{"compound": "Zn3GaO4", "space_group": "No. 121", "method": "r2SCAN", "electrons per atom (filled shells, O 2p)": 5.2, "band centre from the Fermi level (filled shells, O 2p) [eV]": -6.99}
{"compound": "Ra3HfSn2O9", "space_group": "No. 164", "method": "r2SCAN", "electrons per atom (filled shells, Hf 5d)": 1.8, "band centre from the valence band top (filled shells, Hf 5d) [eV]": -2.68, "electrons per atom (filled shells, Sn 5s)": 0.6, "band centre from the valence band top (filled shells, Sn 5s) [eV]": -6.33, "electrons per atom (filled shells, Sn 5p)": 0.9, "band centre from the valence band top (filled shells, Sn 5p) [eV]": -3.68}
{"compound": "Y2Bi", "space_group": "Pnma", "method": "r2SCAN+rVV10", "electrons per atom (filled shells, Y 4d)": 2.1, "band centre from the Fermi level (filled shells, Y 4d) [eV]": -1.62, "electrons per atom (filled shells, Bi 6s)": 1.6, "band centre from the Fermi level (filled shells, Bi 6s) [eV]": -11.47, "electrons per atom (filled shells, Bi 6p)": 3.8, "band centre from the Fermi level (filled shells, Bi 6p) [eV]": -3.11}
{"compound": "Sr2RhPt3As4", "space_group": "P-4m2", "method": "r2SCAN", "electrons per atom (filled shells, Rh 4d)": 8.4, "band centre from the Fermi level (filled shells, Rh 4d) [eV]": -2.36, "electrons per atom (filled shells, Pt 5d)": 8.9, "band centre from the Fermi level (filled shells, Pt 5d) [eV]": -3.85, "electrons per atom (filled shells, As 4s)": 1.7, "band centre from the Fermi level (filled shells, As 4s) [eV]": -11.75}